Computed values

r²SCAN gives an O atom (bonded to 4 In at 2.10 to 2.31 Å) in amorphous In-Zn-O with In:Zn = 5:1 (defect-free, melt-quenched sample 6) (remark: such values missed their lab check; a learned potential made the glass) a C_Q(¹⁷O) of -2.08 MHz and a ηQ of 0.75. optB88-vdW//rev-vdW-DF2 predicts that SiH3SiH2SiH2 adsorbed on Si-terminated NbSi2(10-12) precovered with 6.5 Br per nm² (1.53 nm² of surface per periodic cell) (remark: the same calculation in rev-vdW-DF2 missed its lab check on clean surfaces; the surface itself rearranges; an adsorbed state may be short-lived) has a formation energy relative to SiH4(g) and H2(g) of -0.24 eV and a ΔΔE_ads vs. clean surface (positive = weaker binding) of 1.17 eV. r²SCAN gives tin dioxide (space group P42/mnm) (rutile type, tensile loading in the [110] direction, transverse and shear stresses relaxed) (remark: on a k-mesh that may miss the band edges) a calculated Eg at 0% strain in tension of 1.73 eV, a calculated Eg at 1% strain in tension of 1.68 eV, a calculated Eg at 2.5% strain in tension of 1.59 eV, a calculated Eg at 5% strain in tension of 1.47 eV and a calculated Eg at 7.5% strain in tension of 1.36 eV. r2SCAN+rVV10 predicts that a free-standing (010) film of 10 cation layers cut from θ (C2/m) Al2O3 (indexed on a 11.8 × 2.9 × 5.6 Å cell, with 3 H2O taken up on each face per 64 Å² cell) (remark: not checked against measurements) has an average net cation charge from Bader analysis in cation layer 1 from the surface, mean of both surfaces of 2.49 e, an average net cation charge from Bader analysis in cation layer 2 from the surface, mean of both surfaces of 2.51 e, an average net cation charge from Bader analysis in cation layer 3 from the surface, mean of both surfaces of 2.50 e, an average net cation charge from Bader analysis in cation layer 4 from the surface, mean of both surfaces of 2.50 e and an average net cation charge from Bader analysis in cation layer 5 from the surface, mean of both surfaces of 2.50 e. HSE06 ΔSCF on r2SCAN+rVV10 geometries predicts that a Zr atom (bonded to 4 N, and to 2 Ge of the surface) of intact adsorbed Zr(NMe2)4 on bare Ge(100) p(2×2) surface with tilted dimers (adsorbate coverage of 0.78 per nm²) (remark: its lab check passed, but had no case like this; its calibration, in a metal, may not carry over; less sure, as electrons probably drifted into a level that the hole pulls down; less sure for a transition metal in a compound) has a BE(Zr 3d5/2) relative to E_vac of the surface prior to adsorption (single-line experimental calibration) of 185.73 eV. PBEsol ΔSCF on r2SCAN+rVV10 geometries predicts that a surface Ta atom (bonded to H and 3 N, and to S of the adsorbate; level with the adsorbate-free surface's top heavy atom) beside reacted EtSH (split into C2H5 (on Ta), S (on Ta) and H (on Ta)) on bare θ-TaN(0001), ending in Ta (adsorbate coverage of 1.12 per nm²) (remark: its lab check passed, but had no case like this; the surface is metastable, as it has a lower form; its calibration, in a metal, may not carry over; other products may be lower) has an EB(Ta 4f7/2) (EF = 0, calibrated to one experimental line) of 22.79 eV. RPBE on rescaled rev-vdW-DF2 geometries gives O in-diffusion at Ni/Si-terminated NiSi(010) (cell convention b < a < c, the least tightly bound atom in a 10.4 O/nm² overlayer (6 per cell), the others kept adsorbed, most stable site with d ≤ 2.15 Å → most stable site with 2.15 Å ≤ d ≤ 4.3 Å, d the depth) (remark: not checked against measurements; a whole plane shifted sideways, so it may depend on the slab's size; metastable, as a structure with another adatom moved lies lower) an overall activation barrier Ea (not ZPE-corrected) of 1.95 eV. transition-state theory with Eckart tunneling on ωB97M-V//ωB97X-D3(BJ) gives O + SiH3N(CH3)2 → OH + SiH3N(CH2)(CH3) (abstraction, gas phase) a log10(k∞/cm³ molecule⁻¹ s⁻¹) at 100 °C of -11.5, a log10(k∞/cm³ molecule⁻¹ s⁻¹) at 200 °C of -11.5, a log10(k∞/cm³ molecule⁻¹ s⁻¹) at 300 °C of -11.6 and a log10(k∞/cm³ molecule⁻¹ s⁻¹) at 400 °C of -11.6. transition-state theory on rev-vdW-DF2//r2SCAN+rVV10 gives the reaction O-H* + O-AlMe2* → (O)2AlMe* + CH4 (later ligand exchange; following O-H* + AlMe3 → O-AlMe2* + CH4; the grafted Al is bonded to two O and one OH of the surface) on hydroxylated monoclinic HfO2(001), with 7.6 bridging OH per nm² (1.06 nm² cell) (remark: r2SCAN+rVV10 missed its lab check on barriers) a common logarithm of the barrier-crossing rate coefficient in s⁻¹ at 100 °C of 5.6, a common logarithm of the barrier-crossing rate coefficient in s⁻¹ at 200 °C of 7.1, a common logarithm of the barrier-crossing rate coefficient in s⁻¹ at 300 °C of 8.1 and a common logarithm of the barrier-crossing rate coefficient in s⁻¹ at 400 °C of 8.7. HSE06 ΔSCF on r2SCAN geometries gives a nearest-neighbor Y_Zr–F_O pair in monoclinic zirconia (space group P21/c) (charge 0, on the O site with 3 Zr at 2.05 to 2.16 Å, atom: O with 2 Zr at 2.00 to 2.11 Å and 1 Y at 2.16 Å, 2.2 Å from the defect) (remark: such values missed their lab check) an O 1s XPS chemical shift vs. the equivalent site in the defect-free crystal of -0.20 eV and an O 1s core-level binding energy shift relative to the average over O sites in the perfect crystal of -0.45 eV. rev-vdW-DF2 gives an ordered monolayer of the carboxylic acid C12H24O2 (R-COOH → RCOO* + ½ H2, R = undecyl) on bare Ni(111) (5.5 molecules per nm², 2 per cell) (remark: this kind of calculation missed its lab check; such tilts were far too large) an average inclination of the tails to the substrate normal of 23 °. PBEsol ΔSCF on r2SCAN+rVV10 geometries gives a Ti atom (in C6H18N3Ti; bonded to 3 N, and to O of the surface) of the adsorbed product of the step O-H* + Ti(NMe2)4 → O-Ti(NMe2)3* + HNMe2 on 4H-SiC(0001), with one OH on each top Si atom (coverage 1.02 per nm²) (remark: not checked against measurements; an idealized termination; the product may have lower forms; less sure for a transition metal in a compound) a core-level Ti 2p3/2 binding-energy shift (relative to Ti bonded to 4 N in gaseous Ti(NMe2)4) of 0.63 eV.